Computed values

crystal	symmetry	method	volume [Å3/atom]
orthorhombic Ge4SiSn	Imm2, orthorhombic	PET-OMat-S (machine-learned potential)	25.2
Bi8TeSe5	P2/m	PET-OMAD-S+D3(BJ) (machine-learned potential)	28.6